Computed values

* BiSnTe [#129]: r2SCAN+rVV10 density 7.88 g/cm³, energy above competing phases 68 meV/atom, cohesive energy 2.96 eV/atom, states at Fermi level 0.34 per eV per atom